DFT results

Formula; Space group; System; Theory; Result
cubic Na3PSe4; I-43m; -; HSEsol; E_f -0.9 eV atom⁻¹
BaCu2S2; I4/mmm; -; AFQMC on cohesion (against r2SCAN+rVV10); AFQMC correction to E_coh -0.26 eV atom⁻¹
Fe1 H2 Li1; P4/mmm; -; r²SCAN; "maximum atomic magnetic moment μ_max 2.10 μ_B; μ0M 0.91 T; absolute value of the spin polarization at EF 25 %; energy gain of the FM state over the most stable alternative spin configuration 26 meV per magnetic atom"
Cl2 Mn1; Pnnm; -; r2SCAN+U; mean atomic volume 23 Å³ per atom
In1 K1 Mn2 Te4; I-42m; -; r2SCAN+rVV10; "ρ 4.70 g cm⁻³; energy above the convex hull of competing phases 120 meV atom⁻¹; cohesive energy per atom 3.16 eV atom⁻¹"
O6 Os2 Sb1; P-31m; -; r2SCAN+rVV10; E_f -1.1 eV atom⁻¹
CsRbNa2H4; P4mm; -; HSE; calculated VBM–CBM gap 3.6 eV
Cd1 Fe2 O4; R3m; -; r2SCAN+U; mean atomic volume 12 Å³ per atom
N7 Na7 Re2; R3; no spin; r²SCAN; "ρ 3.44 g cm⁻³; cohesive energy per atom 3.85 eV atom⁻¹"
H7 La1 Ni1; P63/mmc; -; r²SCAN; E_f -0.3 eV atom⁻¹
EuBr2; Pnma; -; r2SCAN+rVV10; mean atomic volume 29 Å³ per atom
ordered Hg0.5Cd0.5P4; P-1; -; r²SCAN; magnetic moment per atom 0.0 Bohr magnetons per atom